DFT results

Q: What does r2SCAN+SOC give for FeTl3 in #136?
A: The DOS near EF (about ±0.4 eV) is 0.528 states/eV per atom, the maximum site-projected spin moment is 2.915 Bohr magnetons and the largest absolute orbital contribution to an atom's magnetic moment is 0.106 Bohr magnetons.

Task: estimate the GGA-PBEsol result for Ca2Cu3Ga in R-3m.
Answer: softest optical mode frequency at q = 0 (negative if unstable) 108.3 cm-1

Task: estimate the r²SCAN result for MgAs4O8 in #2.
Answer: strong-absorption edge at α = 10 × 10⁴ cm⁻¹ 3.173 eV, reflectivity R(λ = 589 nm) 15.07 %, 589 nm refractive index 2.267, Im(ñ) at 589 nm 0.051, 193 nm refractive index 2.041 and Im(ñ) at 193 nm 1.152

Task: estimate the rVV10 result for C7H8Se in #4.
Answer: ρ 1.694 g/cm^3, average nearest-neighbor distance 1.162 Å, a-axis lattice constant 5.527 Å, unit-cell parameter b 4.887 Å, cell length c 12.53 Å and conventional-cell β 97.61 degrees

Q: What does r²SCAN give for MgZr4N5 in #71 (+1.5% biaxial strain in the (001) plane)?
A: The maximum first-shell bond length around magnesium is 2.301 Å and the out-of-plane strain normal to (001) is -0.838 %.

Task: estimate the HSEsol result for MgZn3Se3Te in #38.
Answer: calculated electronic band gap 2.09 eV

Task: estimate the GGA-PBEsol result for HfTiAsB in #186.
Answer: C33 279.1 GPa, C44 142.7 GPa, ν_VRH 0.257, polycrystalline longitudinal elastic wave velocity vl 5.655 km s⁻¹, S-wave velocity of the polycrystalline material 3.236 km s⁻¹ and elastic Debye temperature θD 433.1 K

Task: estimate the MACE-MPA-0 (machine-learned potential) result for A15 Nb3Ir.
Answer: polycrystalline shear modulus in the Voigt-Reuss-Hill approximation 87.89 GPa, Young's modulus (Voigt–Reuss–Hill average) 230.3 GPa, C11 349.7 GPa, C12 128.9 GPa, C44 75.43 GPa and ν_VRH 0.310

Task: estimate the PBEsol+U result for MnGeO3 in C2/c (spins alternating (001) planes) (remark: doubtful: it includes the strain energy of another functional's geometry).
Answer: ΔE vs. FM start -17.89 meV per Mn atom

Q: What does PET-OMat-S (machine-learned potential) give for IrNiCu5 in #8?
A: The polycrystalline shear modulus in the Voigt-Reuss-Hill approximation is 54.06 GPa, the Young's modulus (Voigt–Reuss–Hill average) is 147.0 GPa, the ν_VRH is 0.360, the polycrystalline longitudinal elastic wave velocity vl is 4.715 km s⁻¹, the S-wave velocity of the polycrystalline material is 2.205 km s⁻¹ and the elastic Debye temperature θD is 321.7 K.

Q: What does OFR2 give for MgCrCl6 in R-3?
A: The net magnetic moment μ is 0.25 μB per atom.

Q: What does GGA-PBEsol give for K2MnS2 in Ibam (+0.75% uniaxial strain along [100])?
A: The net magnetic moment μ is 1.00 μB per atom.

Q: What does GGA-PBEsol give for NiIn5 in #140 (-1.5% biaxial strain in the (001) plane)?
A: The DOS near EF (about ±0.4 eV) is 0.360 states/eV per atom, the energy relative to the unstrained structure is 2.399 meV per atom and the direction-averaged in-plane stress σip (positive for tension) is -1.429 GPa.

Q: What does rVV10 give for MgZn2Cl6 in C2/m?
A: The volume per atom is 21.9 Å³ per atom.

Task: estimate the r²SCAN result for SrRh2SiGe in #107.
Answer: ρ 7.073 g/cm^3, average nearest-neighbor distance 2.563 Å, a-axis lattice constant 4.152 Å, cell length c 10.73 Å and min. NN distance for Rh 2.366 Å

Q: What does PBEsol+DMFT give for V3SSe5 in #8 (on the lattice of Mo3SSe5)?
A: The highest long-lived on-site d-electron moment in the paramagnetic (PM) phase is 0.565 Bohr magnetons, the largest unscreened (instantaneous) d-shell local moment is 1.864 Bohr magnetons and the quasiparticle mass renormalization is 1.568.